Calculated properties

C2 W1 Zr1, (11-20) slab, thickness t ≈ 9 Å (ordered-cell indices), Mo substitution at the outermost W sites by PBEsol -> mean nearest-neighbour distance 2.136 angstrom, z_max − z_min of the atomic positions 7.911 angstrom, minimum distance d_min from a substitution site to any atom in the rest of the slab 2.025 angstrom
O2 Si1 (Pna21), (010) facet, 10.7 Å thin film by PBE -> EA 4.38 eV [expt.: O2 Si1 (amorphous): electron affinity = 0.9 eV (298 K)]
rock salt HfC, (001) facet, 20.9 Å thin film by r2SCAN -> DOS near EF (about ±0.2 eV) 0.098 states/eV per atom
Ga4 S1 Se1 Te2 (P3m1) by GW (G0W0 from PBE) -> calculated energy band gap 0.87 eV
O4 Ti1 Zr1 (I-4m2), (100) facet, 3.9 Å thin film by LDA+U (remark: doubtful: it includes the strain energy of another functional's geometry) -> surface energy γ 0.97 J/m2
Pd1 S6 Ta2 (C2/m), V_S (q = 0) (site 1 of 3), 27-site supercell by rev-vdW-DF2 -> DOS near EF (about ±0.4 eV) 0.245 states/eV per atom
S4 Sn1 Zr1 (Imma) by PBE0@PBE -> calculated widest gap in the density of states around EF 1.844 eV, calculated HOMO-LUMO gap 1.844 eV
Hf1 Nb1 S4 (P-3m1), V_S (q = 0) (next to 3 Nb), 24-site supercell by PBE+D3(BJ) -> DOS near EF (about ±0.4 eV) 0.320 states/eV per atom
Pt4SeS7 (P3m1), sheet, 3 layers by LDA (remark: doubtful) -> EA 5.32 eV
Mo1 S4 Te4 W3 (Pm) by r2SCAN (remark: doubtful) -> DOS near EF (about ±0.4 eV) 0.244 states/eV per atom
SiSe2 (Ibam), neutral Se vacancy, 36-atom cell, Si-rich by PBEsol+D3(BJ) (remark: doubtful: it includes the strain energy of another functional's geometry) -> defect formation enthalpy ΔHf 1.66 eV
GaTa4Se8 (F-43m), Nb substituting for Ta, 25% Nb by LDA (remark: doubtful) -> DOS near EF (about ±0.4 eV) 0.404 states/eV per atom
Ge1 Ni1 Pd1 Si1 (P21/m), Ge_Pd (q = 0), relative to the pure elements, supercell of 32 atoms by r2SCAN (remark: doubtful: it includes the strain energy of another functional's geometry) -> defect formation enthalpy ΔHf 2.73 eV
Ga2Al3 (Immm) by PET-OMAD-S (machine-learned potential) -> atomic volume 16.6 A^3/atom
H1 Li4 N1 (I41/a), (001) facet, 12.3 Å thin film by PBEsol -> valence band maximum below the vacuum level 2.46 eV
Co1 O1 Pd1 Se1 (R3m), (11-20) facet, 6.3 Å thin film by PBE -> vacuum work function 4.97 eV
HfSnGe2Si2N8 (Pm) by PBE -> crystallographic density Dx 5.433 g/cc, mean nearest-neighbour distance 1.822 angstrom, length of lattice vector a 8.207 angstrom, unit-cell parameter b 3.136 angstrom, lattice constant c 8.223 angstrom, angle between the a and c axes of the conventional cell 118.1 deg
Al2 N2 Sc3 Ta3 (Amm2) by PBEsol -> length of lattice vector a 8.625 angstrom, unit-cell parameter b 3.233 angstrom, lattice constant c 11.02 angstrom, crystallographic density Dx 8.211 g/cc, mean nearest-neighbour distance 2.291 angstrom, mean interatomic distance between aluminum and its 8 nearest neighbouring atoms 2.800 angstrom
eta-Hf3N2, V_N (q = 0), nitrogen-rich, 35 atoms/cell by r2SCAN (remark: doubtful) -> defect formation enthalpy ΔHf 4.09 eV
C15 ZrNi2, Sc_Zr, 12.5% Sc doping by AM05 -> DOS near EF (about ±0.4 eV) 0.961 states/eV per atom
Rb2Al2As2O7 (Imm2), N substituting for O (3-fold site), 14.3% N by HSE06@PBE (remark: doubtful: differences from other cells or methods may come from unequal k-meshes, smearings or other settings) -> maximum site-projected spin moment 0.279 μ_B
Sb2GaAl2As5 (Cm) by PBEsol -> atomic volume 24.9 A^3/atom
Mo1 S2 Se2 Ti1 (P3m1), F_S (next to 3 Mo), 1 in every 8 substituted by LDA (remark: doubtful: it includes the strain energy of another functional's geometry) -> substitutional energy -0.46 eV
Al5 Cu2 (P-1) by LDA -> atomic volume 14.3 A^3/atom